According to OFR2, Cs2RbKH4 in Cmmm, #65 has an energy of mixing from Rb3KH4 and Cs3KH4 in the Cmmm structure of 13.49 meV/atom.